When a C atom (in C5H9N2, which has no bond to the surface; bonded to H and 2 N) of reacted 1,3-dimethylimidazol-2-ylidene (turned into C5H9N2 (with H from the slab, with no bond to the surface)) on Si(100)-(2×1), with one OH and one H on each dimer, and every OH on the same side of the row (coverage 0.85 per nm²) is calculated with r²SCAN on r²SCAN+rVV10 geometries (remark: other products may be lower), the Bader atomic charge q(C) in the electronic ground state is 0.96 e.